Simulation summary

We ran RPBE//rev-vdW-DF2 on the reaction Ru(C2H5)Cp(CO)2* → Ru(cyclo[CCHCHCHCH])(C2H5)(CO)2* + H* on Ru(0001) precovered with 7.5 H per nm² (1.59 nm² cell) and found that its transition-state energy relative to the adsorbed reactant is 0.50 eV, its ETS − E(gas-phase reactant) is 0.46 eV and its TS energy shift, covered minus clean surface, gas-referenced is 0.31 eV.

When MoCl4* → MoCl3* + Cl* on Mo(110) precovered with 5.3 H/nm² (simulation cell of 1.12 nm² in the surface plane) is calculated with rev-vdW-DF2 (remark: this method missed its lab check on clean surfaces' barriers; it may split as it lands; the barrier may be too low, as DFT didn't follow the whole path), the transition-state energy relative to the adsorbed reactant is 0.29 eV.

We ran rev-vdW-DF2 on the reaction Ir(C2H4)(Cp)* → Ir(Cp)* + C2H4* on Ir(211) (remark: this method missed its lab check) and found that its transition-state energy relative to the adsorbed reactant is 0.35 eV.

When the reaction RhO(acac)* → Rh(acac)* + O* on Rh(111) (acac: acetylacetonate) is calculated with rev-vdW-DF2 (remark: this method missed its lab check), the transition-state energy relative to the adsorbed reactant is 0.53 eV.